{"compound": "indium nitride", "system": "Si_In defect, in the q = +1 charge state", "method": "HSE", "on-site force constant of Si along the softest direction [eV/Å²]": 24.4, "on-site force constant of Si along the intermediate principal axis [eV/Å²]": 24.4, "on-site IFC of Si (stiffest axis) [eV/Å²]": 24.5}